DFT results

## Ba2AuS2Br [R-3m]
DFT-HSE06 results
V/N: 38.2 Å^3/atom